DFT results

Within r2SCAN, a neutral Cl vacancy in TlO3Cl [R3m] (35-atom cell) (remark: doubtful: the cell's symmetry or starting geometry may have kept it from a lower structure) is found to have an average displacement of first-nearest-neighbor atoms away from the defect site of -0.282 Å and a max. displacement of host atoms of 0.554 Å.

Within r2SCAN+D3(BJ), neutral S on the Ga site (SGa) (site 7 of 8) in trigonal ordered GaTe0.125Se0.625S0.25 [P3m1] (48-atom cell) is found to have an average displacement of first-nearest-neighbor atoms away from the defect site of 0.194 Å and a max. displacement of host atoms of 0.469 Å.

Within r2SCAN, a neutral Cu-site vacancy (VCu) in tetragonal CuHg2GaSe4 [I-42m] (32-atom cell) is found to have an average displacement of first-nearest-neighbor atoms away from the defect site of -0.085 Å and a max. displacement of host atoms of 0.095 Å.

A neutral Mg-site vacancy (VMg) (11-fold site) in hexagonal SrMg6Au4 [P-6m2] (33-atom cell) was studied in r2SCAN, where its average displacement of first-nearest-neighbor atoms away from the defect site equals -0.020 Å and its max. displacement of host atoms equals 0.102 Å.

Within r2SCAN, a neutral Rh vacancy in Mg3RhPt2 [P-3m1] (48-atom cell) is found to have an average displacement of first-nearest-neighbor atoms away from the defect site of -0.034 Å and a max. displacement of host atoms of 0.049 Å.

A neutral Sn-site vacancy (VSn) (next to 6 Te) in triclinic Sn3Ge3STe5 [P1] (24-atom cell) was studied in PBEsol, where its average displacement of first-nearest-neighbor atoms away from the defect site equals -0.087 Å and its max. displacement of host atoms equals 0.408 Å.

Within r2SCAN, a neutral N-site vacancy (v(N)) (site 4 of 6) in tetragonal Hf3Zr2VN6 [P4mm] (48-atom cell) (remark: not the ground state) is found to have an average displacement of first-nearest-neighbor atoms away from the defect site of 0.046 Å and a max. displacement of host atoms of 0.097 Å.

Within r2SCAN, neutral Mg on the Pt site (MgPt) in cubic Mg2Pt6B [Fm-3m] (36-atom cell) is found to have an average displacement of first-nearest-neighbor atoms away from the defect site of 0.185 Å and a max. displacement of host atoms of 0.185 Å.